{"formula": "MgHfZrPd", "sg": "P4mm", "xc": "r2SCAN", "lattice constant a [Å]": 3.270, "lattice parameter c [Å]": 7.454, "crystal density [g/cc]": 8.344, "average distance from each atom to its closest neighbor [Å]": 2.870, "minimum interatomic distance [Å]": 2.790}
{"formula": "HgZn₂SSe₂", "sg": "Imm2", "case": "(010) slab, film thickness 8.1 Å", "xc": "MS1", "CBM depth below vacuum [eV]": 4.14}
{"formula": "Fe₅Si", "sg": "Cmmm", "case": "(010) slab, film thickness 17.7 Å", "xc": "PBEsol", "density of electronic states g(E) within roughly 0.2 eV on either side of the Fermi level [states/eV per atom]": 0.917, "spin polarisation near the Fermi level [%]": 15.50, "largest local magnetic moment (spin contribution) [μ_B]": 2.397}
{"formula": "FeGeOS", "sg": "P2₁2₁2₁", "case": "(010) slab, film thickness 7.2 Å", "xc": "HSE06", "largest local magnetic moment (spin contribution) [μ_B]": 3.290}
{"formula": "RhF₃ (rhodium(III) fluoride)", "sg": "Fd3̄m", "case": "neutral F-site vacancy, 32 atoms per supercell", "xc": "PBEsol", "net spin magnetisation per cell [μ_B]": 1, "largest local magnetic moment (spin contribution) [μ_B]": 0.245}
{"formula": "Y₃GeTe₂", "sg": "Immm", "case": "(100) slab, film thickness 4.2 Å", "xc": "r2SCAN+SOC", "vacuum work function [eV]": 3.19}
{"formula": "FeNiZn₂", "sg": "P4/mmm", "case": "Au incorporated on the Ni sublattice, 1 out of 8", "xc": "PBEsol", "density of electronic states g(E) within roughly 0.4 eV on either side of the Fermi level [states/eV per atom]": 0.578, "spin polarisation near the Fermi level [%]": -39.55, "net spin magnetisation per cell [μ_B]": 17.86, "largest local magnetic moment (spin contribution) [μ_B]": 2.394}
{"formula": "Ba₄SbSe₂Br", "sg": "I4/mmm", "case": "S incorporated on the Se sublattice, 1 out of 8", "xc": "LC-ωPBE", "calculated widest band gap in the vicinity of the Fermi level [eV]": 5.697, "calculated energy of the lowest unoccupied state relative to the highest occupied state [eV]": 5.697}
{"formula": "MoCu₅", "sg": "P2/m", "xc": "MACE-MPA-0 (machine-learned potential)", "atomic volume [Å³/atom]": 12.7}
{"formula": "ordered Sc₀.₅In₀.₅N", "sg": "C2/c", "case": "neutral N self-interstitial, 32-atom supercell, elemental reference states", "xc": "r2SCAN+D3(BJ)-ATM", "E_form [eV]": 3.71}
{"formula": "Mg₂Zn₄Se₃Te₃", "sg": "Cm", "case": "neutral Se-site vacancy (site 2 of 3), 36 atoms per supercell", "xc": "DSH", "calculated widest band gap in the vicinity of the Fermi level [eV]": 2.514, "calculated energy of the lowest unoccupied state relative to the highest occupied state [eV]": 2.514}
{"formula": "InPd4Sb3", "sg": "Imm2", "case": "(100) surface, 8.1 Å film", "xc": "rMS-RPBEl", "remark": "doubtful: it includes the strain energy of another functional's geometry", "surface formation energy [J m-2]": 0.86}
{"formula": "Ti₃VZnAlC₂", "sg": "Cm", "xc": "MACE-MPA-0 (machine-learned potential)", "formation energy per atom [eV/atom]": -0.62}
{"formula": "Zr₂TiSe₃Te₃", "sg": "Cm", "xc": "rVV10", "calculated bandgap [eV]": 0.00}
{"formula": "CaRu₂As₂", "sg": "I4/mmm", "case": "(100) slab, film thickness 4.2 Å", "xc": "PET-OMat-S (machine-learned potential)", "surface formation energy [J m-2]": 1.30}
{"formula": "MgSc₂VO₆", "sg": "P1", "xc": "HSE06", "calculated widest band gap in the vicinity of the Fermi level [eV]": 2.995, "calculated energy of the lowest unoccupied state relative to the highest occupied state [eV]": 2.995, "largest local magnetic moment (spin contribution) [μ_B]": 0.816}
{"formula": "Ba4SrAu5", "sg": "P4/mmm", "xc": "PET-MAD-S 1.6 (machine-learned potential)", "remark": "without LO-TO splitting", "highest optical phonon frequency at Γ [cm⁻¹]": 137}
{"formula": "InGaTe₃", "sg": "P2₁/c", "case": "(010) slab, film thickness 8.1 Å", "xc": "PBEsol", "surface formation energy [J m-2]": 0.17}
{"formula": "Mg4LaCu", "sg": "P-62m", "xc": "HSE06", "density of electronic states g(E) within roughly 0.4 eV on either side of the Fermi level [states/eV per atom]": 0.517}
{"formula": "Ca₂Zn₂In", "sg": "P4/mbm", "xc": "SG4", "density of electronic states g(E) within roughly 0.4 eV on either side of the Fermi level [states/eV per atom]": 0.590}
{"formula": "orthorhombic beryllium silicon nitride", "case": "(010) slab, film thickness 11.5 Å", "xc": "PBEsol", "surface formation energy [J m-2]": 2.59}
{"formula": "NiPtAl", "sg": "Pnma", "xc": "EAM (force field)", "remark": "doubtful: it relaxed to a cell whose proportions differ from the given one's by over 8%", "B0 [GPa]": 163}
{"formula": "ordered Ba₀.₇₅Sr₀.₂₅", "case": "(001) film, around 14 Å thick, {110} surface in the parent cubic setting, substitutional Hg on the outermost Ba sites", "xc": "MS-PBEl", "density of electronic states g(E) within roughly 0.2 eV on either side of the Fermi level [states/eV per atom]": 1.259}
{"formula": "Nb₃Si₂", "sg": "P4/mbm", "case": "Ge incorporated on the Si sublattice, 1 out of 12", "xc": "PBEsol", "density of electronic states g(E) within roughly 0.4 eV on either side of the Fermi level [states/eV per atom]": 0.593}